r²SCAN predicts that Cu (space group Fm-3m, no. 225) (uniaxial strain ε<sub>zz</sub>, z ⊥ (111), ε<sub>xx</sub> = ε<sub>yy</sub> = ε<sub>xy</sub> = 0) has a d(Cu–Cu) (most elongated Cu–Cu bond, tensile strain ε = 15%) of 2.785 angstrom.